Calculated properties

| formula | symmetry | case | method | result |
|---|---|---|---|---|
| H4Na2Pd | I4/mmm, no. 139 | (101) surface plane, 12.3 Å thick film | HSE06 | surface energy σ 0.2 J m-2 |
| Rb2SbF5 (rubidium pentafluoroantimonate(III)) | Cmcm, no. 63 | (001) surface plane, 13.6 Å thick film | PBEsol | ionisation energy 5.9 eV |